At the transition-state theory on ωB97M-V//r²SCAN+rVV10 level, TiCl4 adsorbed on a full inhibitor layer of acetic acid (bound by AcOH + OH* → C2H3O2* + H2O; 3.4 per nm²) on a-SiO2 slab with 4.1 surface OH per nm² (1.45 nm² cell, gas at 10 Pa) (remark: not checked against measurements; one patch of a glass that a learned potential made; the slab has a lower form; with estimated vibrations) shows a log10 θ_mol,eq (fractional, non-reactive) at 250 °C of -5.1.
According to transition-state theory on r²SCAN+rVV10, MoO2Cl2 adsorbed on a full inhibitor layer of (dimethylamino)trimethylsilane (bound by SiMe3(NMe2) + H* → SiC3H9* + C2H7N; 2.7 per nm²), less one molecule per cell, on a-Al2O3 slab with 7.2 surface OH per nm² (1.11 nm² cell, gas at 10 Pa) (remark: not checked against measurements; one patch of a glass that a learned potential made; the slab has a lower form; with estimated vibrations) has a log10 θ_mol,eq (fractional, non-reactive) at 400 °C of -2.4.
At the transition-state theory on r²SCAN+rVV10 level, (tert-butylimido)tris(dimethylamido)tantalum adsorbed on a full inhibitor layer of (dimethylamino)trimethylsilane (bound by SiMe3(NMe2) → SiC5H14N* + ½ H2; 2.0 per nm²) on W(110) (clean surface) (1.48 nm² cell, gas at 10 Pa) (remark: not checked against measurements; with estimated vibrations) shows a log10 θ_mol,eq (fractional, non-reactive) at 250 °C of -9.7.
According to transition-state theory on r²SCAN+rVV10, tetrakis(dimethylamido)hafnium adsorbed on a full inhibitor layer of 2,2,6,6-tetramethyl-3,5-heptanedione (enol) (bound by Hthd → C11H19O2* + ½ H2; 1.9 per nm²) on Ru(0001) (clean surface) (1.57 nm² cell, gas at 10 Pa) (remark: not checked against measurements; with estimated vibrations) has a log10 θ_mol,eq (fractional, non-reactive) at 250 °C of -9.5.
At the transition-state theory on r²SCAN+rVV10 level, H2 adsorbed on β-Si3N4(0001) with 6.0 OH and 6.0 NH per nm², carrying the product of O-H* + MoO2(acac)2 → O-MoO2(acac)* + Hacac (1.50 nm² cell, gas at 10 Pa) (remark: not checked against measurements; the slab has a lower form) shows a log10 θ_mol,eq (fractional, non-reactive) at 250 °C of -7.4.